Compound; System; Functional; Bader charge of the reacting In atom at the transition state [e]; Bader charge of the reacting Cl atom at the transition state [e]; Bader charge of the reacting As atom at the transition state [e]; Bader charge of the reacting H atom at the transition state [e]
otherwise clean InP(111)A-2×2; "reaction AsH2C(CH3)3(g) + Cl* → AsHC(CH3)3* + HCl(g) (exchange with a surface group; the molecule's H atom bonds to the surface group's Cl atom, and the rest of the molecule stays on the surface) at a surface In atom, a neighbouring P bears H, 1.80 nm² cell"; r²SCAN+rVV10; 0.95; -0.44; 0.14; 0.28